silicon carbide in #216, substitutional Tl on the Si site at the (111) extrinsic stacking fault, charge state -1 by PBEsol on r²SCAN geometries (remark: not checked against measurements) -> segregation energy (on the site nearest the fault plane, negative if bound, from the side of the polar fault on which the guest's energy is lower) 0.148 eV, segregation energy (on the lowest site near the fault, negative if bound, from the side of the polar fault on which the guest's energy is lower) -0.014 eV
zinc oxide in #186, Li replacing Zn at the I2 fault, (0001) plane,, charge state -1 by HSE06 on r²SCAN geometries (remark: not checked against measurements) -> segregation energy (on the site nearest the fault plane, negative if bound, from the side of the polar fault on which the guest's energy is lower) 0.079 eV, segregation energy (on the lowest site near the fault, negative if bound, from the side of the polar fault on which the guest's energy is lower) 0.002 eV